First-principles data

formula; case; method; remark; result
tetragonal KNbO₃(001) thin film (space group P4mm) with palladium (001) top and bottom electrodes shorted together; thickness 16 cation planes, terminated by NbO₂ at the lower and KO at the upper interface, face-centered cubic palladium strained to match the film, abrupt junctions, single domain, P spontaneously reversed to point to the top electrode; PBEsol with a finer k-mesh on r2SCAN+rVV10 geometries; "the same calculation in HSE06 missed its lab check; carriers spilled into the film in r2SCAN+rVV10, so barriers and fields reflect a pinned band edge, not the interface"; "conduction-band offset from the electrode Fermi level (P away from the interface) -0.11 eV; conduction-band offset from the electrode Fermi level (P toward the interface) 0.29 eV; depth of the valence-band maximum below the electrode Fermi level (P away from the interface) 1.66 eV; p-type SBH (polarization into the interface) 1.26 eV"
formation of neutral [Ag(C₃H₄N₂)(OH)] plus H₂O and H⁺ from the [Ag(C₃H₄N₂)(H₂O)₂]⁺ cation in water; ligand, in any protonation state: imidazole; PBE0-D3(BJ)/SMD//B3LYP-D4 with no outer waters and a literature proton hydration energy; "the same calculation in ωB97M-V/SMD missed its lab check; the method's mean absolute error on like measurements is 4.1 log units"; ionisation constant pKa at 25 °C 9.9
the reaction CHOH* → CH* + OH* on Ir(111) precovered with 7.8 CH per nm²; 1.03 nm² cell; optB88-vdW//rev-vdW-DF2; the same calculation in rev-vdW-DF2 missed its lab check on clean surfaces' barriers; "forward activation barrier from the adsorbed reactant 0.77 eV; reverse activation energy relative to the separately adsorbed products 0.72 eV; ΔEa,app (covered − clean), with gas-phase reference states 0.52 eV"
the gas-phase ligand exchange Si(CH3)4 + AlH3 → SiH(CH3)3 + AlH2(CH3); -; ωB97M-V//ωB97X-D3(BJ); not checked against measurements; H(TS) − H(separated reactants) at 298 K on the singlet (S = 0) surface 90.0 kJ/mol
a-In-Ga-Zn-O (In:Ga:Zn = 2:1:3) containing an H_i defect; 162-atom cell, configuration 3; HSE06 (relaxed in HSE06); "a learned potential made the glass; the activation energy is too high, to judge by measurements"; percolation threshold energy for long-range hopping above the most stable site, charge state +1 1.30 eV
CF₂C(O)CC(CF₃)O(ads) → CF₃C(O)CC(CF)O(ads) + F(ads) on the Cu(111) surface; -; harmonic transition-state theory on rev-vdW-DF2; this method missed its lab check on barriers; "log10 of the forward rate constant in s⁻¹ at 200 °C 5.1; log10 of the forward rate constant in s⁻¹ at 300 °C 6.5; log10 of the forward rate constant in s⁻¹ at 400 °C 7.5; log10 of the reverse rate constant in s⁻¹ at 300 °C, per site at unit coverages 6.1"
sinoite (Si₂N₂O); F(O)–V(N), charge +1, spin 1/2, about C1 symmetry, nucleus: Si with 1 O at 1.62 Å and 3 N at 1.71 to 1.72 Å, 2.92 Å from the atom with the most spin; hybrid DFT (HSE06); this charge is never the stable one; "atomic spin population (Voronoi partitioning) 0.008 electrons; s-orbital spin population in the atom's PAW sphere 0.002 electrons; p-orbital spin population in the atom's PAW sphere 0.004 electrons; d-projected spin magnetization within the atom's PAW sphere 0.002 electrons"
amorphous In-Ga-Zn-O (In:Ga:Zn = 1:1:2); Ga atom (bonded to 4 O at 1.79 to 1.89 Å), melt-quench model no. 2, without defects; r2SCAN with semicore states; "such values missed their lab check; a learned potential made the glass; the sign means little, as η is near 1"; ⁷¹Ga QCC (C_Q) 18.2 MHz